Calculated properties

compound; case; theory; remark; binding energy (positive if bound) relative to interstitial H 8.6 Å into the Si (Fermi level at mid-gap of Si) [eV]
N on Si's site with added H near the interface of nitrided SiO2 on Si(001); 2.6 Å into the Si from interface 1; hybrid DFT (HSE06); "one site in one model; includes a wider rearrangement of the stack; the passivant doesn't stay bonded at the defect; not checked against measurements"; 2.91